DFT results

Task: estimate the PBEsol result for VW<sub>2</sub>Si<sub>2</sub> [P4/mbm, tetragonal].
Answer: cell volume per atom 14 Å³ per atom

Task: estimate the HISS result for In<sub>2</sub>Ru<sub>4</sub>Lu<sub>3</sub>Y<sub>3</sub> [I4/mmm, tetragonal].
Answer: cell volume per atom 21 Å³ per atom

Q: What does r2SCAN give for TaFeBa<sub>2</sub>O<sub>6</sub> [Fm-3m, cubic] (remark: not the ground state)?
A: The cell volume per atom is 13 Å³ per atom.

Task: estimate the PET-OMat-S (machine-learned potential) result for Bi<sub>2</sub>Ga<sub>3</sub>CuSe<sub>2</sub> [P-4m2, tetragonal].
Answer: cell volume per atom 28 Å³ per atom

Task: estimate the PBEsol result for TaMnCoAl [F-43m] (at 1.5 GPa).
Answer: cell volume per atom 13 Å³ per atom

Task: estimate the r2SCAN result for MgCaBa [I4mm, tetragonal] ((110) in-plane biaxial strain of +1%).
Answer: cell volume per atom 43 Å³ per atom

Task: estimate the r²SCAN+SOC result for Al<sub>6</sub>AgBa [P4/mmm, tetragonal].
Answer: cell volume per atom 22 Å³ per atom

Task: estimate the r2SCAN result for Ca2Au2PSb [P3m1].
Answer: cell volume per atom 23 Å³ per atom

Q: What does optB88-vdW give for Cr<sub>4</sub>TaTi [F-43m, cubic] ((110) in-plane biaxial strain of +2%)?
A: The cell volume per atom is 14 Å³ per atom.

Task: estimate the PET-OMAD-S (machine-learned potential) result for AlIn<sub>4</sub>Sb<sub>3</sub>P<sub>2</sub> [Cm, monoclinic] ((001) in-plane biaxial strain of +1%).
Answer: cell volume per atom 30 Å³ per atom

Q: What does PBEsol give for RbHgP [P4/nmm]?
A: The cell volume per atom is 27 Å³ per atom.

Task: estimate the PET-OMat-S (machine-learned potential) result for Ge<sub>2</sub>SeTe [I-42d, tetragonal].
Answer: cell volume per atom 33 Å³ per atom